DFT results

| formula | space group | method | remark | energy of formation [eV per atom] |
|---|---|---|---|---|
| Pd5Ni2Sb | No. 139 | DFT-LDA | doubtful: it includes the strain energy of another functional's geometry | -0.13 |
| Ti4Ru3 | R-3 | GGA-PBEsol | - | -0.63 |
| BaNbSbO6 | P312 | WC | doubtful: it includes the strain energy of another functional's geometry | -2.35 |
| MgAg2SnTe3Se | No. 40 | r2SCAN meta-GGA | - | -0.42 |
| VWSe2Te2 | No. 187 | rev-vdW-DF2 | - | -0.39 |
| LaY4 | No. 87 | rVV10 | doubtful: it includes the strain energy of another functional's geometry | 0.03 |
| Cs3Au2I | C2/c | PET-MAD-S 1.6 (machine-learned potential) | - | -0.82 |
| Ga2Al3PAs4 | Imm2 | PET-OMat-S (machine-learned potential) | - | -0.44 |
| CdRhH6 | R-3 | GGA-PBEsol | - | 0.22 |
| WCoNi2 | I4/mmm | DFT-LDA | doubtful: it includes the strain energy of another functional's geometry | -0.13 |
| MoCo4Ga3 | P4/mmm | HSE06 hybrid DFT | doubtful: a missing or small moment may come from starting with too little spin, or none | 0.07 |
| TaTi2C | No. 65 | PET-OMat-S (machine-learned potential) | - | -0.44 |